Calculated properties

With PBE0-D3(BJ)//ωB97X-D3(BJ), we obtain for the gas-phase ion-pair formation e⁻ + CoH(iPr-amd) → CoH⁻ + iPr-amd⁺ (rearranged) + e⁻ (iPr-amd: N,N'-diisopropylacetamidinato) (remark: not checked against measurements; a ground state's spin is unsure) a 0 K thermochemical threshold energy of 8.50 eV.
Calculations on a polar o-phase (Pca21) Hf0.5Zr0.5O2 (111) layer between two grounded Ir (111) contacts (6 cation planes thick, ordered alloy, fcc Ir strained to fit the film, abrupt single-domain model, polarization counted from cubic fluorite, with 1/2 O added for each outermost cation at its top interface) with PBEsol with a finer k-mesh on r2SCAN+rVV10 geometries (remark: not checked against measurements) yield an areal energy difference ΔE/A (polarised up minus polarised down) of -0.54 J/m^2.
With r2SCAN on r2SCAN+rVV10 geometries, we obtain for the adsorbed product of the step O-H* + O-AlMe(OiPr)* → (O)2Al(OiPr)* + CH4 (earlier: AlMe2(OiPr) monomer binds at O-H and loses Me as CH4) on (0001) face of hexagonal-phase La2O3 after hydroxylation, with OH at an areal density of 10.0 nm⁻² (coverage 0.83 per nm²) (remark: one of several forms of this termination; the surface is metastable, as it has a lower form; the product may have lower forms) a ΔE_vac relative to the adsorbate-free surface of 0.17 eV.
Calculations on an O atom (bonded to 1 In, 1 Ga and 2 Zn; 3.90 Å from the defect) at interstitial H (charge -1; as a hydroxyl; nearest metals Zn at 2.6 Å, Ga at 2.7 Å, In at 2.7 Å, In at 2.7 Å and Zn at 3.1 Å) in In-Ga-Zn oxide (amorphous, 2:1:1 metal atomic ratio) with LAK on r2SCAN geometries (remark: such values missed their lab check; a learned potential made the glass; it may ionize in a larger cell; metals trap two of the electrons, and in HSE06 such forms are almost never as stable as charge +1; the sign means little, as η is near 1) yield an oxygen-17 quadrupolar coupling C_Q of 3.33 MHz.
Calculations on a single Zr adatom at a square-microfacet (A-type) step on the Ir(111) surface with transition-state theory on r2SCAN+rVV10 (remark: this method missed its lab check on barriers) yield a terrace diffusion hop rate per path at 25 °C of 610000 s⁻¹, a terrace diffusion hop rate per path at 100 °C of 1.3e+07 s⁻¹, a terrace diffusion hop rate per path at 250 °C of 4.3e+08 s⁻¹ and a terrace diffusion hop rate per path at 400 °C of 3e+09 s⁻¹.
Calculations on the etch step (*O)2SiF2 + HF(g) + H2O(g) → (*O)SiF3 + *OH + H2O(g) (HF breaking the Si-O back bond, with H2O as the proton's relay; once the site has reacted with 1 HF) on α-quartz SiO2(10-10) with 7.6 vicinal silanols per 100 Å² (1.31 nm² cell) with transition-state theory on HSE06-D3(BJ)//r2SCAN+rVV10 with a ωB97M-V cluster correction (remark: r2SCAN+rVV10 missed its lab check on barriers; a lower path may exist) yield a log₁₀[k(25 °C)/s⁻¹] for reaction from the adsorbed complex of -9.6, a log₁₀[k(250 °C)/s⁻¹] for reaction from the adsorbed complex of -0.9 and a log₁₀[k(600 °C)/s⁻¹] for reaction from the adsorbed complex of 3.7.
Calculations on Hf incorporated on the Al sublattice (HfAl) in wurtzite AlN (charge -1, spin 1, about Cs symmetry, nucleus: Al with 4 N at 1.90 to 1.94 Å, 2.9 Å from the atom with the most spin, mean of 2 alike) with PBEsol on HSE06 geometries (remark: the ground state is unsure) yield a ²⁷Al CQ of -3.36 MHz and a Voronoi spin population of the atom of 0.142 electrons.
With r2SCAN+rVV10//rev-vdW-DF2, we obtain for the N adatom on Mo(110) at an initial EtCp coverage of 2.3 nm⁻² (1.75 nm² cell) (remark: the same calculation in rev-vdW-DF2 missed its lab check on clean surfaces) a formation energy relative to NH3(g) and H2(g) of -0.94 eV.
Calculations on the RuH2(PF3)4* → RuH2(PF3)3* + PF3* step on Al-terminated RuAl(100) already holding 4.3 C2H5* per nm² (1.61 nm² cell) with rev-vdW-DF2 (remark: this method missed its lab check on clean surfaces' barriers; the barrier may be too high, as the path starts above the reactants' lowest state) yield a saddle-point energy with respect to the gaseous reactant of 1.01 eV.
Calculations on a Zn atom (bonded to 4 O; 3.95 Å from the defect) at an O vacancy holding one H (charge +1; as H on metal; the missing O was bonded to 1 In, 1 Ga and 2 Zn; nearest metals Ga at 1.8 Å, Zn at 2.2 Å, In at 2.5 Å, Zn at 2.9 Å and Ga at 3.2 Å) in In-Ga-Zn oxide (amorphous, 1:1:2 metal atomic ratio) with LAK on r2SCAN geometries (remark: such values missed their lab check; a learned potential made the glass) yield a C_Q(⁶⁷Zn) of 27.6 MHz.
With PBEsol on HSE06 geometries, we obtain for an N vacancy (charge -1; 1.3 Å into the GaN from the interface at the Ga face (0001) of GaN; nearest its centre are O at 0.3 Å, Ga at 2.0 Å and Ga at 2.0 Å) in a stack of SiO2/GaN structure with polar interfaces (remark: atoms' shifts narrowly missed their lab check; one small model of the interface; atoms move off their sites) a defect-induced initial-state O 1s core-level shift for one atom 0.3 Å from the defect center of 1.45 eV, a defect-induced Ga 2p core-level binding energy shift (initial-state approximation, mean of 2 atoms at 2.0 Å from the defect centre, lower-valued of 2 groups there) of -0.32 eV, an initial-state Ga 2p core-electron binding energy shift (ΔCEBE) induced by the defect on one atom lying 2.0 Å from its centre, the higher in value of 2 classes at that radius of -0.20 eV, a defect-induced initial-state Ga 2p core-level shift for one atom 2.3 Å from the defect center of -1.68 eV, a defect-induced initial-state O 1s core-level shift for one atom 3.0 Å from the defect center of -1.50 eV and a defect-induced chemical shift of the nitrogen 1s binding energy (initial state, one atom, lower-valued of 2 environments at 3.1 Å from the defect centre) of -0.80 eV.
Calculations on an O atom (bonded to 2 In and 1 Ga at 1.80 to 2.11 Å) in amorphous In-Ga-O with In:Ga = 1:2 (defect-free, quenched sample 8) with r²SCAN (remark: such values missed their lab check; a learned potential made the glass) yield an oxygen-17 quadrupolar coupling C_Q of 6.09 MHz and an asymmetry parameter of the nuclear quadrupole interaction of 0.19.
Calculations on Nb incorporated on the Si sublattice (NbSi) in 4H-SiC in P63mc, No. 186 (4H polytype, charge 0, spin 1/2, on the quasi-cubic site of Si, about C1 symmetry, nucleus: Nb with 4 C at 2.02 to 2.12 Å, part of the defect and with the most spin) with r2SCAN on HSE06 geometries (remark: transition-metal guests' couplings missed their lab check; not fully relaxed; the orbital term is left out, and may be large; in a test radical the isotropic part was over 25% off the all-electron value) yield a dipolar ⁹³Nb hyperfine coupling T (A∥ = A_iso + 2T) of -61.5 MHz.
With r2SCAN on r2SCAN+rVV10 geometries, we obtain for a surface Ga atom (bonded to 3 N, and to N of the adsorbate; level with the adsorbate-free surface's top heavy atom) beside intact adsorbed SiH3(NiPr2) on clean GaN(10-10) (coverage 1.01 per nm²) (remark: at best metastable, as a reacted form is lower) a Bader charge on Ga in the ground state of 1.57 e and a Bader charge on Ga in the core-hole state, including the charge of the hole of 1.84 e.
Calculations on the etch step (*Ge)SiCl3 + Cl(g) → *Ge• + SiCl4(g) (Cl• breaking the last Si-Ge back bond, from the Si side) on Ge(111) with one H on each top Ge atom (1.25 nm² cell) with r2SCAN+rVV10 (remark: not checked against measurements; its electronic state is in doubt) yield an energy of the desorbed gaseous product relative to its adsorbed state of 0.26 eV.
With r²SCAN, we obtain for Cl incorporated on the Se sublattice paired with N incorporated on the Se sublattice (ClSe–NSe) in zincblende ZnSe in F-43m, No. 216 (charge 0, atom: Cl with 4 Zn at 2.52 to 3.16 Å, part of the defect) a ground-state Bader charge of Cl of -0.67 e.
With rev-vdW-DF2 with spin-orbit coupling, we obtain for monolayer H-WTe2 on a polar CuInP2S6 monolayer (√3×√3 on 1×1 cells, rotated by 30°, the polar layer strained to fit, the polar layer's dipole away from H-WTe2, which lies on its side without the Cu) (remark: not checked against measurements; rough, as the gap is nearly or fully closed) a VBM relative to the vacuum level above, at Γ of the folded supercell Brillouin zone of -4.684 eV, a fraction of the VBM probability density in layer 1 from the bottom of 26 %, a fraction of the VBM probability density in layer 2 from the bottom of 74 %, a CBM at Γ of the folded supercell Brillouin zone, referenced to the top vacuum level of -4.565 eV, a layer 1 character of the conduction-band minimum (bottom layer = 1) of 63 % and a layer 2 character of the conduction-band minimum (bottom layer = 1) of 37 %.
With PBEsol on rescaled r2SCAN geometries, we obtain for I trapped at a vacancy of Al in NiAl in Pm-3m (I next to 8 Ni and 6 Al, including the vacancy's formation, I taken from I2 gas, removed Al referred to the pure element) (remark: not checked against measurements) an E_sol (no ZPE) of 4.30 eV and an impurity solution energy after r2SCAN zero-point correction of 4.32 eV.
With PBEsol on HSE06 geometries, we obtain for Ca incorporated on the Al sublattice (CaAl) in α-Al2O3 (charge 0, spin 1/2, about C1 symmetry, nucleus: O with 4 Al at 1.87 to 2.15 Å and 1 O at 2.12 Å, 2.12 Å from the atom with the most spin) a ¹⁷O isotropic hyperfine coupling constant of -36.1 MHz, an A_dip(¹⁷O) (A∥ = A_iso + 2A_dip) of -58.7 MHz, a ¹⁷O CQ of -5.56 MHz and a Voronoi spin population of the atom of 0.365 electrons.
Calculations on the reaction Al(CH3)2Cl* → Al(CH3)2* + Cl* on Al/Sc-terminated Al3Sc(111) precovered with 5.2 I per nm² (1.16 nm² cell) with harmonic transition-state theory on r2SCAN+rVV10//rev-vdW-DF2 (remark: the same calculation in rev-vdW-DF2 missed its lab check on clean surfaces' barriers; the layer rearranges into a higher form than its reference, and a lower one may exist; the saddle has no imaginary mode on a rigid slab; may be too fast, as any rise to the separated fragments isn't counted) yield a log10 of the forward rate constant in s⁻¹ at 200 °C of 7.4, a log10 of the forward rate constant in s⁻¹ at 300 °C of 8.2 and a log10 of the forward rate constant in s⁻¹ at 400 °C of 8.8.
With HISS, we obtain for an interstitially incorporated N2 molecule in amorphous indium-zinc oxide (In:Zn molar ratio of 1:3) (remark: a learned potential made the glass; not checked against measurements; a lower hop is often missed; one hop doesn't show how mobile it is; the sites that gave a value needn't be typical) a standard deviation across sites adjoining voids of the lowest barrier height ΔE‡ for one-step relocation of N2 (net charge 0) of 0.38 eV.
With LAK on r2SCAN geometries, we obtain for a Zn atom (bonded to 4 O; 2.21 Å from the defect) at interstitial H (charge -1; as a hydroxyl; nearest metals Zn at 2.2 Å, Ga at 2.2 Å, In at 2.7 Å, Zn at 2.8 Å and Ga at 3.1 Å) in In-Ga-Zn oxide (amorphous, 1:2:1 metal atomic ratio) (remark: such values missed their lab check; a learned potential made the glass; metals trap two of the electrons, and in HSE06 such forms are almost never as stable as charge +1; the sign means little, as η is near 1) a C_Q(⁶⁷Zn) of 15.7 MHz.
With PBE0-D3(BJ)/SMD//B3LYP-D4, we obtain for the aqueous cleavage of the Si-Si bond of Si(SiH3)(OH)2-SiH3 (a cluster model of silicon) by HF (2 further explicit waters, etchant at 1 mol/L, associative path) (remark: this method missed its lab check; the change with temperature is unreliable) a lg(k/s⁻¹) per bond from Eyring theory at 80 °C and c(etchant) = 1 mol/L of -0.8.
Calculations on thermal ALD of Ni on an Ni(111) substrate with sequential NiCp2 and H2O2 exposures, NiCp2 first (doses: 10 Pa for 2 s then 100 Pa for 10 s, with 5 s purges) with a mean-field microkinetic model on optB88-vdW//rev-vdW-DF2 (worse than guessing on published processes) (remark: this model missed its lab check; the model has no sink for the precursor's carbon, so any that stays limits growth; self-limited growth) yield a net Ni deposition per ALD cycle at 300 °C of 2.0 atoms/nm² and a net Ni deposition per ALD cycle at 400 °C of 2.5 atoms/nm².
Calculations on the first intermediate in the aqueous cleavage of the Al-P bond of AlCl2(H2O)-PH2 (a cluster model of AlP) by HBr (3 further explicit waters, etchant at 1 mol/L, its parts already together, a path on which the metal first binds the new group; at this point: with the bond whole and no new group other than water on the metal) with B3LYP-D4/C-PCM yield an Al–P distance to the leaving group of 2.547 angstrom.
Calculations on N-decorated O vacancy near the interface of amorphous HfO2 on amorphous In2O3 (2.0 Å into the amorphous HfO2 from interface 1) with TASK (remark: one site in one model; a metastable level in HSE06; includes a wider rearrangement of the stack; the same calculation in HSE06 missed its lab check) yield a (+2/+1) charge transition level above the VBM of amorphous In2O3 of 1.14 eV and a (+1/0) charge transition level above the VBM of amorphous In2O3 of 1.95 eV.
Calculations on the reaction Ge-Se + H2O → Ge-OH + H-Se of one molecule with one Ge-Se bond in amorphous GeSe (at one 2.4 Å bond picked for a low product, with the attacked Ge bonded to 4 Se, and the leaving Se to 2 Ge at an angle of 94° to the bond) with rev-vdW-DF2 on r2SCAN+rVV10 geometries (remark: barely checked against measurements; a learned potential made the glass; probably about 0.2 eV too low, to judge by coupled cluster on molecules; a higher saddle may lie on the way) yield a TS energy (relative to the isolated molecule and bare glass) of 0.83 eV and an Ea (from the molecule's lowest state next to the bond) of 0.99 eV.
Calculations on the rearranged defect that began as C on Ca's site in CaSi2 in R-3m with RPBE (remark: not checked against measurements; a host atom left its site as it relaxed) yield a formation energy above that of the most favorable C site, at the Ca-rich extreme where the formation energy of a native defect falls to zero of 3.62 eV, a formation energy above that of the most favorable C site, at the Si-rich extreme where the formation energy of a native defect falls to zero of 0.24 eV and an E_f − E_f,min for C sites at mid-range chemical potentials of 1.93 eV.
Calculations on the reaction Si-C + HCl → Si-Cl + H-C of one molecule with one Si-C bond in hydrogenated amorphous silicon-carbon alloy (a-SiC:H) with 42 at.% H (model composition Si40C44H60) (at one 1.89 Å bond picked for a low product, with the attacked Si bonded to 4 C, and the leaving C to 1 H and 3 Si at angles of 84°, 113° and 116° to the bond) with PBE0-D3(BJ) on r2SCAN+rVV10 geometries (remark: barely checked against measurements; the glass is a bond-switching model; probably about 0.2 eV too low, to judge by coupled cluster on molecules) yield a TS energy (relative to the isolated molecule and bare glass) of 1.52 eV and an Ea (from the molecule's lowest state next to the bond) of 1.53 eV.
Calculations on an Sn atom occupying an Ru site in amorphous Ru50Zr50 (mean over sites) with r²SCAN (remark: not checked against measurements; a learned potential made the glass; some hops differ from the host atom's; sites were chosen for an easy hop of the host's atom) yield a binding energy to a neighboring Ru vacancy (positive = attractive) of 0.09 eV.
Calculations on inward diffusion of N at the Ni/Si-terminated NiSi(010) surface (axes b < a < c, 1.7 N atoms/nm², from its most stable site on the surface to that up to 2.15 Å deep) with BEEF-vdW + harmonic transition-state theory on rescaled rev-vdW-DF2 geometries and vibrations (remark: not checked against measurements; a whole plane shifted sideways, so it may depend on the slab's size) yield a log10 of the rate coefficient in 1/s at 200 °C of -9.5, a log10 of the rate coefficient in 1/s at 300 °C of -5.6 and a log10 of the rate coefficient in 1/s at 400 °C of -2.8.
Calculations on the Langmuir–Hinshelwood step cyclo[CCH(O)CH2CH2CCHCHCH2](a) + O(a) → cyclo[CCH(O)CH2CH2CCHCHCH](a) + OH(a) over Rh(100) with RPBE//rev-vdW-DF2 (remark: not checked against measurements) yield a reaction energy E_rxn, non-interacting separate adsorbates of -0.41 eV.